[DFT-r2SCAN] Y2NiCuC (space group P4/mmm): density of states at the Fermi level = 0.59 per eV per atom
[DFT-r2SCAN] Ba₆IrCu₂ (space group Pnnm): density of states at the Fermi level = 0.54 per eV per atom
[r²SCAN+rVV10] La₂YSe₄ (space group Cmcm): density of states at the Fermi level = 0.41 per eV per atom
[DFT-r2SCAN] La3Cu4Sn2Ge2 (space group Immm): density of states at the Fermi level = 0.25 per eV per atom
[DFT-r2SCAN] YSc₂SnB (space group P4/mmm): density of states at the Fermi level = 0.22 per eV per atom
[DFT-r2SCAN] Ba₂ZnGe₃ (space group P6₃/mmc): density of states at the Fermi level = 0.15 per eV per atom
[DFT-r2SCAN] LaSc₂Zn (space group P4/mmm): density of states at the Fermi level = 0.67 per eV per atom
[DFT-r2SCAN] Ti3V3Pd2 (space group R32): density of states at the Fermi level = 0.92 per eV per atom
[DFT-r2SCAN] MnRhGe (space group P6₃/mmc): density of states at the Fermi level = 0.42 per eV per atom
[DFT-r2SCAN] TaPd6Ag3 (space group P21/m): density of states at the Fermi level = 0.39 per eV per atom
[DFT-r2SCAN] Pd₄Au₃Bi₂ (space group C2/m): density of states at the Fermi level = 0.40 per eV per atom
[DFT-r2SCAN] YTiFe10 (space group Pmmm): density of states at the Fermi level = 0.55 per eV per atom
[DFT-r2SCAN] ScHf₆N (space group C2/c): density of states at the Fermi level = 0.69 per eV per atom
[DFT-r2SCAN] Ca₁₀Sb₄O₃ (space group I4/mmm): density of states at the Fermi level = 0.36 per eV per atom
[DFT-r2SCAN] La₃IrPt₂ (space group C2/m): density of states at the Fermi level = 0.55 per eV per atom
[DFT-r2SCAN] YbIrIn5 (space group P4/mmm): density of states at the Fermi level = 0.37 per eV per atom
[r²SCAN+rVV10] Ca5Bi2As2 (space group Cmce): density of states at the Fermi level = 0.38 per eV per atom
[DFT-r2SCAN] HfWMn₂ (space group Fm3̄m): density of states at the Fermi level = 0.27 per eV per atom
[DFT-r2SCAN] Ta₂Fe₅GaB₂ (space group P4/mbm): density of states at the Fermi level = 0.45 per eV per atom
[DFT-r2SCAN] Ba₂AuGa₇ (space group P4mm): density of states at the Fermi level = 0.28 per eV per atom
[DFT-r2SCAN] HfNi6Al (space group P4/mmm): density of states at the Fermi level = 0.52 per eV per atom
[DFT-r2SCAN] BaPt₂Si₄ (space group I4/mmm): density of states at the Fermi level = 0.47 per eV per atom
[r²SCAN+U] Ac₃CuMn₂O₉ (space group P3̄m1): density of states at the Fermi level = 0.058 per eV per atom
[DFT-r2SCAN] Zr₂Ti₂C₃ (space group C2/m): density of states at the Fermi level = 0.38 per eV per atom
[DFT-r2SCAN] Sc₃CoPd (space group Fmmm): density of states at the Fermi level = 0.45 per eV per atom
[DFT-r2SCAN] Nb₂CrPd₉ (space group P4/mmm): density of states at the Fermi level = 0.28 per eV per atom
[DFT-r2SCAN] Y₂Zn₄Al₃ (space group Cmce): density of states at the Fermi level = 0.47 per eV per atom
[DFT-r2SCAN] V₃Mo₂Fe (space group P4/mmm): density of states at the Fermi level = 0.48 per eV per atom
[DFT-r2SCAN] Tc₂H (space group P3̄m1): density of states at the Fermi level = 0.52 per eV per atom
[DFT-r2SCAN] BaNb4O6 (space group P4/mmm): density of states at the Fermi level = 0.21 per eV per atom
[DFT-r2SCAN] Sr₂Cu₂AsP (space group P6̄m2): density of states at the Fermi level = 0.034 per eV per atom
[DFT-r2SCAN] BaRhPdSi₂ (space group I4̄m2): density of states at the Fermi level = 0.64 per eV per atom